gaseous SiH3Br, name: bromosilane
functional: G0W0@ωB97X-D3(BJ)//ωB97X-D3(BJ)
remark: not checked against measurements
binding energy of occupied level 5 (counted from the highest, with levels of like energy grouped): 24.5 eV